DFT results

CaBeO₂(011̄1) surface (P3₁21, #152) by r2SCAN → γ_surf 1.42 J/m2